First-principles data

We ran r2SCAN on an O atom (bonded to 3 Ga at 1.88 to 2.02 Å) in amorphous In-Ga-Zn-O (In:Ga:Zn = 2:3:1) (melt-quench model no. 2, without defects) (remark: such values missed their lab check; a learned potential made the glass) and found that its ¹⁷O quadrupole coupling C_Q (eQV_zz/h) is 5.16 MHz and its EFG asymmetry parameter η is 0.30.
When an O atom (neighbours Ga at 1.88 Å (which has 5 O), Zn at 1.89 Å (3 O), Zn at 2.11 Å (4 O), In at 2.36 Å (6 O); 2.41 Å from the defect) at an O vacancy holding one H (charge +1; as H on metal; the missing O was bonded to 1 Ga and 3 Zn; nearest metals Zn at 1.7 Å, Zn at 1.9 Å, Zn at 2.1 Å, Ga at 2.7 Å and In at 3.5 Å) in amorphous In-Ga-Zn oxide (In:Ga:Zn = 1:2:1) is calculated with HSE06 on r2SCAN geometries (remark: such values missed their lab check; a learned potential made the glass; the sign means little, as η is near 1), the ¹⁷O quadrupole coupling C_Q (eQV_zz/h) is 2.94 MHz and the EFG asymmetry parameter η is 0.91.
When an O atom (bonded to 2 In and 2 Ga; 2.36 Å from the defect) at an O vacancy holding two H (charge +2; as one H on metal and a hydroxyl; the missing O was bonded to 1 In, 1 Ga and 2 Zn; nearest metals Ga at 1.7 Å, Zn at 2.1 Å, Zn at 2.3 Å, In at 2.8 Å and Ga at 3.5 Å) in amorphous In-Ga-Zn-O (In:Ga:Zn = 1:3:2) is calculated with HSE06 on r2SCAN geometries (remark: such values missed their lab check; a learned potential made the glass), the ¹⁷O quadrupole coupling C_Q (eQV_zz/h) is 1.31 MHz.
We ran LAK on r2SCAN geometries on an O atom (bonded to 1 In and 2 Ga; 3.45 Å from the defect) at interstitial H (charge -1; as a hydroxyl; nearest metals In at 2.5 Å, Zn at 2.5 Å, In at 2.8 Å, Ga at 2.9 Å and In at 3.0 Å) in amorphous InGaZnO4 of low density (4.75 g/cm³) (remark: such values missed their lab check; a learned potential made the glass; metals trap two of the electrons, and in HSE06 such forms are almost never as stable as charge +1) and found that its ¹⁷O quadrupole coupling C_Q (eQV_zz/h) is 4.84 MHz.
We ran r2SCAN on an O atom (bonded to 1 Ga and 3 Zn; 3.14 Å from the defect) at an O vacancy (charge 0; the missing O was bonded to 1 Ga and 3 Zn; nearest metals Zn at 1.5 Å, Ga at 1.6 Å, Zn at 2.2 Å, Zn at 2.6 Å and Zn at 2.8 Å) in amorphous In-Ga-Zn-O (In:Ga:Zn = 1:1:4) (remark: such values missed their lab check; a learned potential made the glass; includes a lasting rearrangement of the glass) and found that its ¹⁷O quadrupole coupling C_Q (eQV_zz/h) is 3.03 MHz and its EFG asymmetry parameter η is 0.63.
We ran r2SCAN on an O atom (neighbours Ga at 1.81 Å (which has 4 O), Ga at 1.85 Å (4 O), Zn at 2.13 Å (4 O), In at 2.35 Å (6 O); 3.1 Å from the defect) at an O vacancy (charge +2; the missing O was bonded to 1 In, 1 Ga and 2 Zn; nearest metals Zn at 2.3 Å, Zn at 2.3 Å, Ga at 2.9 Å, Ga at 3.2 Å and In at 3.7 Å) in amorphous In-Ga-Zn-O (In:Ga:Zn = 4:2:3) (remark: such values missed their lab check; a learned potential made the glass; includes a lasting rearrangement of the glass) and found that its ¹⁷O quadrupole coupling C_Q (eQV_zz/h) is -3.38 MHz and its EFG asymmetry parameter η is 0.17.
When an O atom (bonded to 2 In and 1 Ga; 3.20 Å from the defect) (the lower in coupling of 2 such) at an O vacancy (charge 0; the missing O was bonded to 2 In and 1 Ga; nearest metals In at 1.6 Å, In at 1.8 Å, Ga at 2.2 Å, Ga at 3.6 Å and Ga at 3.7 Å) in amorphous indium-gallium oxide (1:1 In:Ga) is calculated with r2SCAN (remark: such values missed their lab check; a learned potential made the glass), the ¹⁷O quadrupole coupling C_Q (eQV_zz/h) is 4.85 MHz and the EFG asymmetry parameter η is 0.43.
When an O atom (bonded to 1 In and 2 Ga at 1.86 to 2.20 Å) in amorphous In-Ga-Zn-O (In:Ga:Zn = 1:1:2) (melt-quench model no. 2, without defects) is calculated with r2SCAN (remark: such values missed their lab check; a learned potential made the glass), the ¹⁷O quadrupole coupling C_Q (eQV_zz/h) is 4.11 MHz and the EFG asymmetry parameter η is 0.20.
We ran r2SCAN with semicore states on an O atom (bonded to 2 In, 1 Ga and 1 Zn at 2.02 to 2.12 Å) in amorphous In-Ga-Zn-O (In:Ga:Zn = 2:1:2) (melt-quench model no. 2, without defects) (remark: such values missed their lab check; a learned potential made the glass) and found that its ¹⁷O quadrupole coupling C_Q (eQV_zz/h) is -1.29 MHz.
When an O atom (bonded to 2 In and 2 Zn; 2.88 Å from the defect) at an O vacancy holding two H (charge +2; as one H on metal and a hydroxyl; the missing O was bonded to 2 In and 1 Zn; nearest metals Zn at 1.9 Å, In at 2.0 Å, In at 2.3 Å, In at 3.2 Å and In at 3.4 Å) in amorphous indium-zinc oxide (1:1 In:Zn) is calculated with LAK on r2SCAN geometries (remark: such values missed their lab check; a learned potential made the glass), the ¹⁷O quadrupole coupling C_Q (eQV_zz/h) is 2.12 MHz.
We ran LAK on r2SCAN geometries on an O atom (bonded to 3 Ga; 3.36 Å from the defect) at interstitial H (charge +1; as a hydroxyl; nearest metals Ga at 2.4 Å, Ga at 2.6 Å, Ga at 2.6 Å, Ga at 2.8 Å and Ga at 3.4 Å) in amorphous gallium-zinc oxide (5:1 Ga:Zn) (remark: such values missed their lab check; a learned potential made the glass; includes a lasting rearrangement of the glass) and found that its ¹⁷O quadrupole coupling C_Q (eQV_zz/h) is 4.52 MHz.
When an O atom (bonded to 3 In and 1 Ga; 3.63 Å from the defect) at interstitial H (charge -1; as a hydroxyl; nearest metals In at 2.6 Å, In at 2.6 Å, In at 2.8 Å, Zn at 3.1 Å and In at 3.2 Å) in amorphous In-Ga-Zn oxide (In:Ga:Zn = 2:2:1) is calculated with r2SCAN (remark: such values missed their lab check; a learned potential made the glass; metals trap two of the electrons, and in HSE06 such forms are almost never as stable as charge +1; includes a lasting rearrangement of the glass), the ¹⁷O quadrupole coupling C_Q (eQV_zz/h) is 3.78 MHz and the EFG asymmetry parameter η is 0.33.
When an O atom (bonded to 2 In, 1 Ga and 1 Zn at 1.97 to 2.15 Å) in amorphous In-Ga-Zn oxide (In:Ga:Zn = 3:1:1) (defect-free, quenched sample 2) is calculated with HSE06 on r2SCAN geometries (remark: such values missed their lab check; a learned potential made the glass), the ¹⁷O quadrupole coupling C_Q (eQV_zz/h) is 2.78 MHz.
We ran HSE06 on r2SCAN geometries on an O atom (bonded to 1 In and 3 Zn; 2.46 Å from the defect) at an O vacancy holding two H (charge +2; as one H on metal and a hydroxyl; the missing O was bonded to 3 In and 1 Zn; nearest metals Zn at 2.1 Å, In at 2.1 Å, In at 2.2 Å, In at 2.7 Å and Zn at 2.8 Å) in amorphous indium-zinc oxide (1:3 In:Zn) (remark: such values missed their lab check; a learned potential made the glass) and found that its ¹⁷O quadrupole coupling C_Q (eQV_zz/h) is 1.44 MHz.
When an O atom (bonded to 4 In; to 3 In without the defect; 3.96 Å from the defect) at an O vacancy (charge 0; the missing O was bonded to 4 In; nearest metals In at 1.9 Å, In at 2.1 Å, In at 2.3 Å, In at 3.0 Å and Ga at 3.2 Å) in amorphous indium-gallium oxide (3:1 In:Ga) is calculated with r2SCAN (remark: such values missed their lab check; a learned potential made the glass; it may ionize in a larger cell), the ¹⁷O quadrupole coupling C_Q (eQV_zz/h) is 3.32 MHz and the EFG asymmetry parameter η is 0.39.
We ran LAK on r2SCAN geometries on an O atom (bonded to 2 In and 1 Ga at 1.81 to 2.20 Å) in amorphous In-Ga-Zn-O (In:Ga:Zn = 10:1:1) (melt-quench model no. 4, without defects) (remark: such values missed their lab check; a learned potential made the glass) and found that its ¹⁷O quadrupole coupling C_Q (eQV_zz/h) is 4.02 MHz.
When an O atom (bonded to 2 In and 2 Ga; 3.31 Å from the defect) at interstitial H (charge -1; as a hydroxyl; nearest metals Ga at 2.3 Å, Ga at 2.5 Å, In at 2.7 Å, Ga at 2.9 Å and In at 3.1 Å) in amorphous indium-gallium oxide (1:2 In:Ga) is calculated with r2SCAN (remark: such values missed their lab check; a learned potential made the glass; metals trap two of the electrons, and in HSE06 such forms are almost never as stable as charge +1), the ¹⁷O quadrupole coupling C_Q (eQV_zz/h) is -3.08 MHz and the EFG asymmetry parameter η is 0.86.
We ran r2SCAN on an O atom (bonded to 1 Ga and 3 Zn; 3.58 Å from the defect) at interstitial H (charge -1; as a hydroxyl; nearest metals Zn at 2.5 Å, Zn at 2.7 Å, Zn at 2.8 Å, Ga at 2.9 Å and Ga at 3.0 Å) in amorphous gallium-zinc oxide (1:2 Ga:Zn) (remark: such values missed their lab check; a learned potential made the glass; it may ionize in a larger cell; metals trap two of the electrons, and in HSE06 such forms are almost never as stable as charge +1) and found that its ¹⁷O quadrupole coupling C_Q (eQV_zz/h) is -1.79 MHz and its EFG asymmetry parameter η is 0.88.
We ran r2SCAN on an O atom (bonded to 3 Zn at 1.86 to 1.90 Å) in amorphous gallium-zinc oxide (1:5 Ga:Zn) (melt-quench model no. 2, without defects) (remark: such values missed their lab check; a learned potential made the glass) and found that its ¹⁷O quadrupole coupling C_Q (eQV_zz/h) is 4.31 MHz and its EFG asymmetry parameter η is 0.58.
When an O atom (bonded to 2 In and 1 Zn; 3.89 Å from the defect) at interstitial H (charge -1; as a hydroxyl; nearest metals In at 2.4 Å, Zn at 2.6 Å, In at 2.8 Å, In at 2.8 Å and In at 3.1 Å) in amorphous In-Ga-Zn-O (In:Ga:Zn = 4:1:1) is calculated with LAK on r2SCAN geometries (remark: such values missed their lab check; a learned potential made the glass; metals trap two of the electrons, and in HSE06 such forms are almost never as stable as charge +1; includes a lasting rearrangement of the glass), the ¹⁷O quadrupole coupling C_Q (eQV_zz/h) is 4.11 MHz.
When an O atom (bonded to 1 In and 2 Ga; 3.35 Å from the defect) at an O vacancy (charge +2; the missing O was bonded to 2 In and 1 Ga; nearest metals Ga at 1.8 Å, In at 2.5 Å, In at 2.6 Å, In at 2.9 Å and In at 3.4 Å) in amorphous In-Ga oxide (In:Ga = 2:1) is calculated with HSE06 on r2SCAN geometries (remark: such values missed their lab check; a learned potential made the glass; includes a lasting rearrangement of the glass), the ¹⁷O quadrupole coupling C_Q (eQV_zz/h) is 6.17 MHz.
When an O atom (bonded to 3 In and 1 Zn; 2.81 Å from the defect) (the higher in coupling of 2 such) at an O vacancy holding one H (charge +1; as H on metal; the missing O was bonded to 4 In; nearest metals In at 2.2 Å, In at 2.3 Å, In at 2.5 Å, In at 2.7 Å and Zn at 2.9 Å) in amorphous indium-zinc oxide (5:1 In:Zn) is calculated with LAK on r2SCAN geometries (remark: such values missed their lab check; a learned potential made the glass; the sign means little, as η is near 1), the ¹⁷O quadrupole coupling C_Q (eQV_zz/h) is -1.44 MHz.
We ran LAK on r2SCAN geometries on an O atom (bonded to 4 In; 3.20 Å from the defect) at an O vacancy holding one H (charge +1; as H on metal; the missing O was bonded to 4 In; nearest metals In at 1.9 Å, In at 2.2 Å, In at 2.3 Å, In at 2.5 Å and In at 3.7 Å) in glassy In2O3 (remark: such values missed their lab check; a learned potential made the glass) and found that its ¹⁷O quadrupole coupling C_Q (eQV_zz/h) is -1.91 MHz.
When an O atom (bonded to 2 Ga and 1 Zn at 1.83 to 1.98 Å) (the lower in coupling of 2 such) in amorphous gallium-zinc oxide (1:1 Ga:Zn) (melt-quench model no. 1, without defects) is calculated with r2SCAN with semicore states (remark: such values missed their lab check; a learned potential made the glass), the ¹⁷O quadrupole coupling C_Q (eQV_zz/h) is 4.58 MHz.
We ran r2SCAN on an O atom (bonded to 3 Ga; 3.63 Å from the defect) at interstitial H (charge -1; as a hydroxyl; nearest metals Ga at 2.2 Å, Ga at 2.7 Å, Ga at 3.0 Å, Ga at 3.2 Å and Ga at 3.3 Å) in glassy Ga2O3 (remark: such values missed their lab check; a learned potential made the glass; metals trap two of the electrons, and in HSE06 such forms are almost never as stable as charge +1; includes a lasting rearrangement of the glass) and found that its ¹⁷O quadrupole coupling C_Q (eQV_zz/h) is 3.19 MHz and its EFG asymmetry parameter η is 0.31.
We ran HSE06 on r2SCAN geometries on an O atom (bonded to 3 In and 1 Zn; to 2 In and 1 Zn without the defect; 2.98 Å from the defect) at interstitial H (charge +1; as a hydroxyl; nearest metals Zn at 2.5 Å, In at 2.6 Å, In at 2.7 Å, In at 3.1 Å and Ga at 3.2 Å) in amorphous In-Ga-Zn-O (In:Ga:Zn = 5:1:6) (remark: such values missed their lab check; a learned potential made the glass) and found that its ¹⁷O quadrupole coupling C_Q (eQV_zz/h) is -2.20 MHz.
When an O atom (bonded to 2 In and 1 Ga; 2.91 Å from the defect) at interstitial H (charge -1; as H on metal; nearest metals Zn at 1.7 Å, Zn at 1.7 Å, In at 2.5 Å, Ga at 3.0 Å and Zn at 3.2 Å) in amorphous In-Ga-Zn-O (In:Ga:Zn = 2:1:1) is calculated with LAK on r2SCAN geometries (remark: such values missed their lab check; a learned potential made the glass; usually not the lowest form at this charge), the ¹⁷O quadrupole coupling C_Q (eQV_zz/h) is 3.86 MHz.
When an O atom (bonded to 3 In and 1 Zn at 1.96 to 2.31 Å) in amorphous In-Ga-Zn oxide (In:Ga:Zn = 3:1:2) (defect-free, quenched sample 6) is calculated with LAK on r2SCAN geometries (remark: such values missed their lab check; a learned potential made the glass), the ¹⁷O quadrupole coupling C_Q (eQV_zz/h) is 2.21 MHz.
We ran r2SCAN on an O atom (bonded to 3 Ga at 1.84 to 2.10 Å) in amorphous indium-gallium oxide (1:5 In:Ga) (melt-quench model no. 2, without defects) (remark: such values missed their lab check; a learned potential made the glass) and found that its ¹⁷O quadrupole coupling C_Q (eQV_zz/h) is 4.11 MHz and its EFG asymmetry parameter η is 0.47.
When an O atom (bonded to 1 In and 3 Zn at 1.94 to 2.17 Å) (the higher in coupling of 2 such) in amorphous indium-zinc oxide (1:5 In:Zn) (melt-quench model no. 1, without defects) is calculated with r2SCAN with semicore states (remark: such values missed their lab check; a learned potential made the glass), the ¹⁷O quadrupole coupling C_Q (eQV_zz/h) is 2.66 MHz.
When an O atom (bonded to 2 In and 2 Zn at 1.98 to 2.17 Å) (the higher in coupling of 2 such) in amorphous In-Ga-Zn-O (In:Ga:Zn = 5:1:3) (melt-quench model no. 1, without defects) is calculated with r2SCAN with semicore states (remark: such values missed their lab check; a learned potential made the glass), the ¹⁷O quadrupole coupling C_Q (eQV_zz/h) is 2.09 MHz.